First-principles data

When Si substituting for As in calcium copper arsenide (CaCu₂As₂) [P3̄m1] (1-in-18 replacement) is calculated with GGA-PBEsol, the electronic DOS in a window of about ±0.4 eV centered on the Fermi energy is 0.564 states/eV per atom.

When Pb substituting for In (site 2 of 2) in Sc12ZnIn3 [P4/mmm] (1 in 6) is calculated with optB88-vdW, the electronic DOS in a window of about ±0.4 eV centered on the Fermi energy is 1.456 states/eV per atom.

When yttrium nickel selenide (Y₅NiSe₄) [I4/m] is calculated with OFR2, the electronic DOS in a window of about ±0.4 eV centered on the Fermi energy is 0.640 states/eV per atom.

When B substituting for C in Si₅C [P4̄m2] (1-in-8 replacement) is calculated with r²SCAN, the electronic DOS in a window of about ±0.4 eV centered on the Fermi energy is 0.076 states/eV per atom.

When a neutral vacancy on the Ti sublattice in TiFePd₄ intermetallic [Cmmm] (36-site supercell) is calculated with r²SCAN+rVV10 (remark: doubtful), the electronic DOS in a window of about ±0.4 eV centered on the Fermi energy is 0.636 states/eV per atom, the spin polarization near EF is -41.51 %, the total magnetization of the cell is 18.83 μ_B and the largest local magnetic moment (spin contribution) is 3.295 μ_B.

When magnesium scandium selenide (Mg₃Sc₄Se₈) [C2/m] is calculated with DFT-LDA, the electronic DOS in a window of about ±0.4 eV centered on the Fermi energy is 0.330 states/eV per atom.

We ran TASK on InAlAs2 [Amm2] and found that its electronic DOS in a window of about ±0.4 eV centered on the Fermi energy is 0.275 states/eV per atom.

When magnesium lanthanum platinum germanide (MgLaPtGe₂) [I4̄m2] is calculated with r²SCAN+rVV10, the electronic DOS in a window of about ±0.4 eV centered on the Fermi energy is 0.244 states/eV per atom.

We ran HSE03 on Ti₈FeCo₃In₄ intermetallic [P1] and found that its electronic DOS in a window of about ±0.4 eV centered on the Fermi energy is 0.635 states/eV per atom.

We ran HSE on Y3N2 [R-3m] and found that its electronic DOS in a window of about ±0.4 eV centered on the Fermi energy is 0.472 states/eV per atom.

When neutral antisite Pd on the Y sublattice in YPdSn intermetallic [P31m] (27-site supercell) is calculated with HISS, the electronic DOS in a window of about ±0.4 eV centered on the Fermi energy is 0.383 states/eV per atom.

We ran r²SCAN on Ge substituting for Al (site 1 of 2) in TiNbAl₂ intermetallic [I4̄m2] (1-in-18 replacement) and found that its electronic DOS in a window of about ±0.4 eV centered on the Fermi energy is 0.614 states/eV per atom.